Calculated properties

With r²SCAN with HSE06 band edges, we obtain for Gd at the Tb position (GdTb) in cubic Tb3Cu3Sb4 [I-43d] (at the allowed chemical potentials that minimize its formation energy) a formation energy with Fermi level in mid gap of -0.01 eV. With r²SCAN with HSE06 band edges, we obtain for vanadium at the La position in tetragonal La4Si2O7S3 [I41/amd] (Wyck. 16h, x/a = 0, y/b = 0.01, z/c = 0.34, allowed chemical potentials that minimize the defect's E_f) (remark: further charges may be stable) a formation energy with Fermi level at valence band top (charge +2) of 1.02 eV and a formation energy with Fermi level at valence band top (charge +1) of 1.11 eV. With r²SCAN, we obtain for Cu8AuZn4 [Pmm2] a field gradient Vzz (Au) of 21.7 ×10²¹ V/m², a field gradient's asymmetry (Au) of 0.02, a quadrupole coupling size (Au) of 287 MHz and a highest NQR line (Au) of 143 MHz. Calculations on Ni on Sn's site in amorphous SnO2 with HSE (remark: this method failed its lab check; a learned potential made the glass) yield a standard deviation over sites of the transition level above valence band (-1/-2) of 0.37 eV. With HSE, we obtain for an O-site vacancy (VO) in orthorhombic Mo2O4(P2O7) [Pnma] (direct coordinates 0.05 0.25 0.08, Wyckoff symbol 4c) (remark: further charges may be stable) a transition level below conduction band (+1/0) of 1.11 eV. Calculations on monoclinic Ni3PtTe8 [C2/m] with r²SCAN+rVV10 yield a field gradient Vzz (Pt) of 6.60 ×10²¹ V/m² and a field gradient's asymmetry (Pt) of 0.07. Calculations on Cd(0001) on top of diamond-type C(111) with r²SCAN+rVV10 yield a spacing of 3.00 Å. With r²SCAN+D3, we obtain for amorphous Sb18As9S73 (remark: a learned potential made the glass; the network and its density may be an artifact of the potential) a formation energy of -0.074 eV/atom. With r²SCAN+rVV10, we obtain for Sb2Te3(0001) grown on CaAgAs(10-10) a work of separation of 0.76 J/m² and a shortest distance across of 3.11 Å. With r²SCAN with HSE06 band edges, we obtain for Al at the Ti position (AlTi) in tetragonal ordered Hf0.5Ti0.5O2 [I41/a] (at the allowed chemical potentials that minimize its formation energy) a formation energy with Fermi level in mid gap of 0.06 eV. With r²SCAN, we obtain for 197Au Mössbauer spectroscopy of tetragonal Ca3Pt2Au [P4/mmm] a quadrupole splitting (Au) of 0.08 mm/s. With r²SCAN with HSE06 band edges, we obtain for Cl at the O position (ClO) in Zn2SiO4 phase III (defect on 8d at 0.16, 0.55, 0.8, under the growth conditions where it forms most easily) a formation energy with Fermi level in mid gap of 0.73 eV. With r²SCAN with HSE06 band edges, we obtain for the Ca/In2AsP(110) interface (remark: this method failed a lab check: a barrier's change between two contacts on one III–V crystal; this method failed a lab check: a barrier's change between two nitrides or other such compounds on Si or Ge) an electron barrier of -0.34 eV and a hole barrier of 1.09 eV. Calculations on orthorhombic NiV2Se5 [Cmcm] with r²SCAN yield a mean spins by Hirshfeld partitioning (V) of 0.90 μB. With r²SCAN + SOC, we obtain for trigonal WMo2Te2Se4 [P3m1] (remark: The undoped crystal's own electrons and holes change the coefficient by 10 μV/K or more up to 10¹⁹ per cm³ at 600 K and up to 10²⁰ at 900 K, and the second set's often at heavier doping and lower temperature too. Those values, of which some even have their sign reversed, hang on the gap, and on giving electrons and holes the same relaxation time. r2SCAN usually makes a gap too narrow. HSE06 gives these bands a gap of 0.69 eV) a undoped Seebeck coefficient (c, 600 K) of -927 μV/K and a undoped Seebeck coefficient (c, 900 K) of -664 μV/K. Calculations on triclinic CsPb2MnBr8 [P-1] with r²SCAN yield a Curie temperature of 167 K, a spin wave stiffness of 162 meV Å² and an exchange stiffness of 0.66 pJ/m.